{"formula": "ZnCaSr2", "sg": "P4mm", "xc": "GGA-PBEsol", "calculated VBM–CBM gap [eV]": 0.0}
{"formula": "In7As2Sb5", "sg": "R3m", "case": "-0.75% uniaxial strain along [11-20]", "xc": "revPBE0", "calculated VBM–CBM gap [eV]": 0.4}
{"formula": "RhRbO2", "sg": "R-3m", "xc": "rSCAN", "calculated VBM–CBM gap [eV]": 1.6}
{"formula": "CoB", "sg": "Pnma", "case": "-1.6% biaxial strain in the (001) plane", "xc": "LDA", "calculated VBM–CBM gap [eV]": 0.0, "observed": "unstrained CoB (Pnma): band gap 0 eV (a metal, no gap)"}
{"formula": "SrZrO3", "sg": "Pnma", "case": "+6.75% shear strain between [010] and [100]", "xc": "HISS", "calculated VBM–CBM gap [eV]": 5.9}
{"formula": "AlIn2Sc2N5", "sg": "R3m", "xc": "vdW-DF-cx", "calculated VBM–CBM gap [eV]": 1.8}
{"formula": "Ca4Si2Se7S", "sg": "Pm", "case": "+1.6% biaxial strain in the (100) plane", "xc": "r2SCAN+D4", "calculated VBM–CBM gap [eV]": 2.9}
{"formula": "Heusler HfPd2Sn", "sg": "Fm-3m", "xc": "vdW-DF3-opt2", "calculated VBM–CBM gap [eV]": 0.0}
{"formula": "NbS2", "sg": "R-3m", "case": "-1% biaxial strain in the (0001) plane", "xc": "GFN1-xTB (tight binding)", "calculated VBM–CBM gap [eV]": 0.0, "observed": "unstrained NbS2 (phase not stated): band gap 0 eV (a metal, no gap)"}
{"formula": "Ga2InSi", "sg": "Pmmm", "case": "on the lattice of InGa2Al", "xc": "HSE", "calculated VBM–CBM gap [eV]": 0.0}
{"formula": "GaNi2Nb", "sg": "Immm", "xc": "HISS", "calculated VBM–CBM gap [eV]": 0.0, "observed": "GaNi2Nb (Heusler, Fm-3m): band gap 0 eV (a metal, no gap)"}
{"formula": "Co3Zn", "sg": "P4/mmm", "xc": "SCAN+rVV10", "calculated VBM–CBM gap [eV]": 0.0}